Computed values

freestanding (110)-oriented rutile SnO₂ (P42/mnm) film 6 cation layers thick, 2×1 cell, bare, 1 Ge_Sn per 43 Å² cell, dopants in the outermost cation layer | one-shot HSE06 on r2SCAN+rVV10 orbitals and geometries (remark: not checked against measurements) | solution energy (taking up rutile GeO2 and giving off rutile SnO2) 0.475 eV per Ge